Computed values

r2SCAN meta-GGA gives Ti₂NbIr [P4₂/mmc] a nearest neighbours (Nb–Nb) of 2.51 Å, a nearest neighbours (Ti–Ti) of 2.53 Å and a nearest neighbours (Ti–Ir) of 2.81 Å. r2SCAN meta-GGA gives LaMg2In3 [P63/mmc] a reflectance (450 nm) of 63 %, a reflectance (550 nm) of 67 %, a reflectance (633 nm) of 71 % and a reflectance (650 nm) of 71 %. r2SCAN+rVV10 predicts that InTi₄Se₈ [R-3m] has a band centre from the Fermi level (filled shells, Se 4p) of -3.46 eV. r2SCAN meta-GGA gives VRh₂ [Pnma] a nearest neighbours (V–Rh) of 2.48 Å.